Computed values

According to r²SCAN+rVV10, KLi₂ScI₆ (R3, no. 146) has an average atomic basin volume of potassium from Bader analysis of 21.6 Å^3, an average atomic basin volume of lithium from Bader analysis of 4.4 Å^3, an average atomic basin volume of scandium from Bader analysis of 11.5 Å^3 and an average atomic basin volume of iodine from Bader analysis of 51.3 Å^3.
According to r²SCAN+rVV10, Cs₃GaBi₂ (Ibam, no. 72) has an average atomic basin volume of cesium from Bader analysis of 43.9 Å^3, an average atomic basin volume of gallium from Bader analysis of 22.3 Å^3 and an average atomic basin volume of bismuth from Bader analysis of 57.5 Å^3.
According to r²SCAN, Mg₂HfIn (P4/mmm, no. 123) has an average atomic basin volume of magnesium from Bader analysis of 7.3 Å^3, an average atomic basin volume of hafnium from Bader analysis of 32.1 Å^3 and an average atomic basin volume of indium from Bader analysis of 37.2 Å^3.
According to r²SCAN, Ni4GeB (C2/c) has an average atomic basin volume of nickel from Bader analysis of 10.6 Å^3, an average atomic basin volume of germanium from Bader analysis of 12.7 Å^3 and an average atomic basin volume of boron from Bader analysis of 6.6 Å^3.
At the r²SCAN level, BaB2O4 (Pbcn) shows an average atomic basin volume of barium from Bader analysis of 24.5 Å^3, an average atomic basin volume of boron from Bader analysis of 1.7 Å^3 and an average atomic basin volume of oxygen from Bader analysis of 17.7 Å^3.
At the r²SCAN+rVV10 level, Lu(NH₃)Cl₃ (P1̄, no. 2) shows an average atomic basin volume of lutetium from Bader analysis of 13.2 Å^3, an average atomic basin volume of nitrogen from Bader analysis of 17.2 Å^3, an average atomic basin volume of hydrogen from Bader analysis of 3.8 Å^3 and an average atomic basin volume of chlorine from Bader analysis of 32.9 Å^3.
At the r²SCAN level, SrPd3Si2 (P6/mmm) shows an average atomic basin volume of strontium from Bader analysis of 18.0 Å^3, an average atomic basin volume of palladium from Bader analysis of 20.0 Å^3 and an average atomic basin volume of silicon from Bader analysis of 14.3 Å^3.
According to r²SCAN+rVV10, RbYZnBr6 (P312) has an average atomic basin volume of rubidium from Bader analysis of 29.5 Å^3, an average atomic basin volume of yttrium from Bader analysis of 14.7 Å^3, an average atomic basin volume of zinc from Bader analysis of 11.6 Å^3 and an average atomic basin volume of bromine from Bader analysis of 40.4 Å^3.
At the r²SCAN level, Mo2NiPd6 (Fmmm) shows an average atomic basin volume of molybdenum from Bader analysis of 13.3 Å^3, an average atomic basin volume of nickel from Bader analysis of 11.4 Å^3 and an average atomic basin volume of palladium from Bader analysis of 15.4 Å^3.
At the r²SCAN+rVV10 level, BaAg₂AsS₄ (I222, no. 23) shows an average atomic basin volume of silver from Bader analysis of 21.3 Å^3, an average atomic basin volume of barium from Bader analysis of 26.2 Å^3, an average atomic basin volume of arsenic from Bader analysis of 16.4 Å^3 and an average atomic basin volume of sulfur from Bader analysis of 26.5 Å^3.
At the r²SCAN level, LaMo₂Ge₂C (P4/mmm, no. 123) shows an average atomic basin volume of lanthanum from Bader analysis of 20.8 Å^3, an average atomic basin volume of molybdenum from Bader analysis of 15.2 Å^3, an average atomic basin volume of germanium from Bader analysis of 19.7 Å^3 and an average atomic basin volume of carbon from Bader analysis of 11.5 Å^3.
At the r²SCAN level, Nb₄FeRu₅ (C2/m, no. 12) shows an average atomic basin volume of niobium from Bader analysis of 12.9 Å^3, an average atomic basin volume of iron from Bader analysis of 13.1 Å^3 and an average atomic basin volume of ruthenium from Bader analysis of 17.5 Å^3.
According to r²SCAN, Y₂Au₄ZnIn (P4/mmm, no. 123) has an average atomic basin volume of yttrium from Bader analysis of 14.2 Å^3, an average atomic basin volume of gold from Bader analysis of 24.8 Å^3, an average atomic basin volume of zinc from Bader analysis of 14.9 Å^3 and an average atomic basin volume of indium from Bader analysis of 19.6 Å^3.
At the r²SCAN level, Ca₂Co₂AlC (Immm, no. 71) shows an average atomic basin volume of calcium from Bader analysis of 14.3 Å^3, an average atomic basin volume of cobalt from Bader analysis of 24.1 Å^3, an average atomic basin volume of aluminum from Bader analysis of 15.0 Å^3 and an average atomic basin volume of carbon from Bader analysis of 16.3 Å^3.
According to r²SCAN, NdCo₃P₂ (Pmmn, no. 59) has an average atomic basin volume of neodymium from Bader analysis of 16.9 Å^3, an average atomic basin volume of cobalt from Bader analysis of 11.4 Å^3 and an average atomic basin volume of phosphorus from Bader analysis of 15.4 Å^3.
According to r²SCAN, NbRu₃P₂ (Pmc2₁, no. 26) has an average atomic basin volume of niobium from Bader analysis of 12.7 Å^3, an average atomic basin volume of ruthenium from Bader analysis of 14.5 Å^3 and an average atomic basin volume of phosphorus from Bader analysis of 12.9 Å^3.
According to r²SCAN, V₆Ge₂P (P6̄2m, no. 189) has an average atomic basin volume of vanadium from Bader analysis of 11.3 Å^3, an average atomic basin volume of germanium from Bader analysis of 19.1 Å^3 and an average atomic basin volume of phosphorus from Bader analysis of 16.7 Å^3.
According to r²SCAN+rVV10, NiAuTe₂ (R3̄m, no. 166) has an average atomic basin volume of nickel from Bader analysis of 12.2 Å^3, an average atomic basin volume of gold from Bader analysis of 31.0 Å^3 and an average atomic basin volume of tellurium from Bader analysis of 27.7 Å^3.
According to r²SCAN, Sc₅ZrAs₆ (C2/m, no. 12) has an average atomic basin volume of scandium from Bader analysis of 11.0 Å^3, an average atomic basin volume of zirconium from Bader analysis of 14.3 Å^3 and an average atomic basin volume of arsenic from Bader analysis of 29.3 Å^3.
According to r²SCAN, Sc3MnC3 (Cmcm) has an average atomic basin volume of scandium from Bader analysis of 10.2 Å^3, an average atomic basin volume of manganese from Bader analysis of 14.7 Å^3 and an average atomic basin volume of carbon from Bader analysis of 15.6 Å^3.
At the r²SCAN level, Ca₅Mg₄Rh₄ (I4/m, no. 87) shows an average atomic basin volume of calcium from Bader analysis of 15.5 Å^3, an average atomic basin volume of magnesium from Bader analysis of 8.5 Å^3 and an average atomic basin volume of rhodium from Bader analysis of 44.2 Å^3.
At the r²SCAN level, Hf6IrSe2 (P-62m) shows an average atomic basin volume of hafnium from Bader analysis of 16.9 Å^3, an average atomic basin volume of iridium from Bader analysis of 25.4 Å^3 and an average atomic basin volume of selenium from Bader analysis of 23.5 Å^3.
At the r²SCAN level, TmHfF₇ (P2₁, no. 4) shows an average atomic basin volume of thulium from Bader analysis of 11.5 Å^3, an average atomic basin volume of hafnium from Bader analysis of 9.8 Å^3 and an average atomic basin volume of fluorine from Bader analysis of 15.2 Å^3.
At the r²SCAN level, Cs₂NaSc₃F₁₂ (R3̄m, no. 166) shows an average atomic basin volume of cesium from Bader analysis of 41.8 Å^3, an average atomic basin volume of sodium from Bader analysis of 8.2 Å^3, an average atomic basin volume of scandium from Bader analysis of 8.0 Å^3 and an average atomic basin volume of fluorine from Bader analysis of 17.2 Å^3.
According to r²SCAN, FeNi₅Pt₂ (Pbam, no. 55) has an average atomic basin volume of iron from Bader analysis of 9.8 Å^3, an average atomic basin volume of nickel from Bader analysis of 10.5 Å^3 and an average atomic basin volume of platinum from Bader analysis of 17.1 Å^3.
At the r²SCAN+rVV10 level, NiGa₂S₄ (P3̄m1, no. 164) shows an average atomic basin volume of nickel from Bader analysis of 10.4 Å^3, an average atomic basin volume of gallium from Bader analysis of 12.5 Å^3 and an average atomic basin volume of sulfur from Bader analysis of 25.1 Å^3.
At the r²SCAN level, Ag₂GaAl₄ (R3̄m, no. 166) shows an average atomic basin volume of silver from Bader analysis of 20.2 Å^3, an average atomic basin volume of gallium from Bader analysis of 19.8 Å^3 and an average atomic basin volume of aluminum from Bader analysis of 13.7 Å^3.
According to r²SCAN+rVV10, NaPa₂Cl₁₁ (Ibam, no. 72) has an average atomic basin volume of sodium from Bader analysis of 10.7 Å^3, an average atomic basin volume of protactinium from Bader analysis of 17.7 Å^3 and an average atomic basin volume of chlorine from Bader analysis of 33.7 Å^3.
According to r²SCAN, Pd₁₃S₃ (Fd3̄m, no. 227) has an average atomic basin volume of palladium from Bader analysis of 15.1 Å^3 and an average atomic basin volume of sulfur from Bader analysis of 13.6 Å^3.
According to r²SCAN+rVV10, Na₃AcSc₂Te₆ (C2/m, no. 12) has an average atomic basin volume of sodium from Bader analysis of 10.2 Å^3, an average atomic basin volume of scandium from Bader analysis of 12.2 Å^3, an average atomic basin volume of actinium from Bader analysis of 26.5 Å^3 and an average atomic basin volume of tellurium from Bader analysis of 48.7 Å^3.
According to r²SCAN, SrCa₂B₁₈ (P4/mmm, no. 123) has an average atomic basin volume of strontium from Bader analysis of 16.5 Å^3, an average atomic basin volume of calcium from Bader analysis of 13.2 Å^3 and an average atomic basin volume of boron from Bader analysis of 9.6 Å^3.
At the r²SCAN+rVV10 level, BaIn₂Se₂S₂ (Cccm, no. 66) shows an average atomic basin volume of barium from Bader analysis of 27.2 Å^3, an average atomic basin volume of indium from Bader analysis of 19.1 Å^3, an average atomic basin volume of selenium from Bader analysis of 35.8 Å^3 and an average atomic basin volume of sulfur from Bader analysis of 32.5 Å^3.